a-SiO2 (4.1 OH/nm²), reaction [C7H17NO2Si]H* + Ru(EtCp)2 → [C7H17NO2Si]Ru(EtCp)* + EtCpH (Ru(EtCp)2 = bis(ethylcyclopentadienyl)ruthenium) at a full inhibitor layer of (3-aminopropyl)triethoxysilane (bound by APTES + H* → SiC7H18NO2* + C2H6O; 1.4 per nm²), less one molecule per cell,, A = 1.45 nm² per cell / HSE06-D3(BJ)//r2SCAN+rVV10 (remark: not checked against measurements; one patch of a glass that a learned potential made; other bonds change too; the separated products may be too high; the slab has a lower form) / overall reaction energy, separated reactants to separated products: 2.72 eV
surface reaction CCHC(CC)CHCHCC_ads → CCHCCHCHCC_ads + C2_ads over Ru(0001) / r2SCAN+rVV10//rev-vdW-DF2 (remark: not checked against measurements) / reaction energy at infinite separation of the adsorbed species: 0.03 eV
clean (0001) facet of Co, reaction SiMe2(NMe2)2 → C6H17N2Si* + H* (by C-H scission; SiMe2(NMe2)2 = bis(dimethylamino)dimethylsilane), A = 0.84 nm² per cell / r2SCAN+rVV10 (remark: not checked against measurements) / E(adsorbed products) − E(separated reactants), with the surface annealed: -1.62 eV
a-Al2O3 (7.2 OH/nm²), reaction Mo(cht)(CO)3 → Mo(cht)(CO)2* + CO (Mo(cht)(CO)3 = tricarbonyl(cycloheptatriene)molybdenum) at a full inhibitor layer of ethanol (bound by EtOH + OH* → C2H5O* + H2O; 5.4 per nm²), less one molecule per cell,, A = 1.11 nm² per cell / rev-vdW-DF2//r2SCAN+rVV10 (remark: not checked against measurements; a spectator ligand has slipped on or left its metal; one patch of a glass that a learned potential made; the separated products may be too high; the slab has a lower form) / overall reaction energy, separated reactants to separated products: 1.86 eV
*SiCl3F → *SiCl3 + *F on C54-TiSi2(111) (Si-terminated) / RPBE//rev-vdW-DF2 (remark: not checked against measurements) / reaction energy at infinite separation of the adsorbed species: -0.08 eV
the reaction CH3OH* → CH3O* + H* on N-terminated ε-TaN(10-11) / optB88-vdW//rev-vdW-DF2 (remark: not checked against measurements) / reaction energy at infinite separation of the adsorbed species: -1.84 eV
Mo(NH2)F* + H* → Mo(NH2)* + HF* on the Mo/N-terminated β-Mo2N(001) surface / rev-vdW-DF2 (remark: this method puts whole depositions too far uphill) / reaction energy at infinite separation of the adsorbed species: 2.21 eV
Langmuir–Hinshelwood step H2* + Cl* → HCl* + H* on Al/Ni-terminated NiAl(110) / rev-vdW-DF2 (remark: not checked against measurements) / reaction energy at infinite separation of the adsorbed species: 0.55 eV
amorphous GeSe2, reaction Se-Se + HF → Se-F + H-Se of one molecule with one Se-Se bond, at one 2.41 Å bond picked for a low transition state and for a low product, with the attacked Se bonded to 1 Ge and 1 Se, and the leaving Se to 1 Ge and 1 Se at an angle of 86° to the bond / r2SCAN+rVV10 (remark: this method missed its lab check on reaction energies; a learned potential made the glass) / ΔrE relative to the infinitely separated molecule and glass, negative if exoergic: 0.74 eV
the reaction SiFN(CH3)2* → SiN(CH3)2* + F* on Si-terminated CoSi2(111) / optB88-vdW//rev-vdW-DF2 (remark: not checked against measurements) / reaction energy at infinite separation of the adsorbed species: 0.51 eV
the reaction CH2CC* → CH2C* + C* on Ru/Si-terminated CsCl-type RuSi(110) / r2SCAN+rVV10//rev-vdW-DF2 (remark: not checked against measurements) / reaction energy at infinite separation of the adsorbed species: -0.04 eV
Si(100)-(2×1):H with one H per dimer atom, reaction Mo(MeCp)(CO)2(NO) → MoC8H7NO3* (in which the surface's Si-Si bond parts; Mo(MeCp)(CO)2(NO) = dicarbonyl(methylcyclopentadienyl)(nitrosyl)molybdenum), A = 1.18 nm² per cell / rev-vdW-DF2//r2SCAN+rVV10 (remark: not checked against measurements; other bonds change too) / adsorbed-product state energy with respect to the isolated reactants: -0.68 eV
ring-opening step cyclo[C(CH2CH3)(O)CCCHCH]* -> CH3CH2C(C)(O)CHCHC* on the Rh(211) surface / optB88-vdW//rev-vdW-DF2 (remark: not checked against measurements) / reaction energy at infinite separation of the adsorbed species: -0.57 eV
reaction Si(CH3)3(N(C(CH3)(NCH3))(CH3))* → Me-amd* + Si(CH3)3* on Cu(111), Me-amd: N,N'-dimethylacetamidinate / rev-vdW-DF2 (remark: not checked against measurements) / reaction energy at infinite separation of the adsorbed species: -0.01 eV
amorphous carbon-doped silicon oxide (SiCOH) with a methyl/Si molar ratio of unity (represented by Si22C22O33H66), reaction Si-O + HCl → Si-Cl + H-O of one molecule with one Si-O bond, single typical site: bond length 1.61 Å, Si under attack with 3 O and 1 C neighbors, departing O with 2 Si neighbors and a bond angle of 149° / PBE0-D3(BJ) on r2SCAN+rVV10 geometries (remark: the same calculation in r2SCAN+rVV10 missed its lab check on reaction energies; the glass is a bond-switching model) / ΔrE relative to the infinitely separated molecule and glass, negative if exoergic: 0.44 eV
Langmuir–Hinshelwood step cyclo[CCCHCH(O)CHCH](a) + O(a) → cyclo[CCCCHCH(O)CH](a) + OH(a) over Mo(110) / optB88-vdW//rev-vdW-DF2 (remark: not checked against measurements) / reaction energy at infinite separation of the adsorbed species: 1.48 eV